Within r²SCAN on HSE06 geometries, a vanadium dopant on a silicon site in 3C-SiC (3C polytype, charge -1, spin 1, about Td symmetry, nucleus: V with 4 C at 2.02 Å, part of the defect and with the most spin) (remark: transition-metal guests' couplings missed their lab check; the orbital term is left out, and may be large) is found to have an isotropic hyperfine constant a_iso of vanadium-51 of -16.1 MHz and a b(⁵¹V) (A∥ = a + 2b) of 0.00 MHz.